{"compound": "ZrNbCN", "space_group": "P4mm", "system": "-1.5% biaxial strain in the (001) plane", "method": "DFT-PBE", "remark": "doubtful", "strain energy per atom [meV atom⁻¹]": 11.60}
{"compound": "NbHf3", "space_group": "Pmm2", "method": "DFT-PBEsol", "N(E) within ~0.2 eV of EF [states/eV per atom]": 0.937, "mean Fermi velocity ⟨vF⟩ [10⁵ m/s]": 3.487}